Calculated properties

Calculations on tetragonal ordered Cd0.5Mg0.5S0.5Te0.5 (No. 119) with PBEsol yield a mean atomic volume of 22.6 Å³ per atom.

With r2SCAN, we obtain for Ni9ZnP2 (P4/mmm) a ρ of 8.625 g/cm³, a mean nearest-neighbour (NN) spacing of 2.386 Å, a lattice constant a of 3.480 Å, a c-axis length of 10.42 Å and a ⟨dNN⟩ (P site, 12-fold coordination) of 2.440 Å.

Calculations on In3GaSe3S (Cm) (+1% biaxial strain in the (100) plane) with r2SCAN+D3(BJ) yield a calculated Eg^dir of 0.800 eV.

Calculations on tetragonal TaCo4Si5 (No. 123) with PBEsol yield a formation energy of -0.46 eV per atom.